| compound | space group | case | method | result |
|---|---|---|---|---|
| PtAu2 | Cmcm | - | DFT-r2SCAN | room-temperature resistivity 4.2 μΩ·cm |
| AlGaB$_2$P$_4$ | Amm2 | biaxial ε$_∥$ = -3%, (001) plane | DFT-HSE06 | V/N 15.0 Å3/atom |